Simulation summary

compound, case, method, remark, vertical level above valence band of In0.5Ga0.5As (charge +2 to +3) [eV], relaxation energy after the vertical transition (charge +2 to +3) [eV], mass-weighted displacement ΔQ between the charge states (+3/+2) [amu^½ Å]
near-interfacial In vacancy in the Al₂O₃/In₀.₅Ga₀.₅As(001) heterostructure (As-terminated substrate), "d = 8.4 Å from interface 2 into In₀.₅Ga₀.₅As, bottom As-terminated (001) face of In₀.₅Ga₀.₅As facing Al₂O₃, 4-fold As coordination", HSE06 hybrid DFT, one site in one model; a metastable level; the defect moves or rebonds away from this site; this method missed its lab check; includes rebonding, -0.18, 0.52, 30.7